Computed values

With DFT (r2SCAN), we obtain for tetragonal Ti8Nb2CrSb5 (I422) a calculated density of 6.96 g cm⁻³, an energy relative to competing phases of 49 meV per atom, a cohesive energy per atom of 4.61 eV per atom and a density of states at the Fermi energy of 0.81 per eV per atom.

With a search for surface states (r2SCAN), we obtain for triclinic Sn2Ge2O7 (P-1) a calculated in-gap extent of unoccupied surface states below the bulk CBM of 0.49 eV, a calculated in-gap extent of occupied surface states above the bulk VBM of 0.00 eV and a calculated part of the energy gap Eg taken up by surface states of 0.49 eV.

Calculations on C_i in orthorhombic MgHg2S3 (Imm2) with r2SCAN+rVV10, against HSE06's band edges yield a trap depth of the deepest defect level, relative to the nearest band edge of 0.77 eV.

With DFT (r2SCAN), we obtain for orthorhombic thorium digermanide (ThGe2) (Cmcm) a magnetization M of 0.0 μB per atom.

With the study of a defect (r2SCAN+rVV10, against HSE06's band edges), we obtain for Cr_Ga in monoclinic Ga3AsTe2Se (Cm) a defect formation energy at mid-gap under the most favorable growth conditions of 1.39 eV.

With hybrid DFT (HSE06), we obtain for Hg3SeS2 (Cc) a calculated bandgap energy of 0.2 eV.

With DFT (r2SCAN), we obtain for monoclinic In7OsV8O32 (C2/m) an average volume per atom of 13 Å³/atom.

Calculations on Va_O^{0} in tetragonal MgRu2O6 (P42/mnm) (under oxygen-rich conditions) with DFT (r2SCAN) yield a formation energy of 3.0 eV.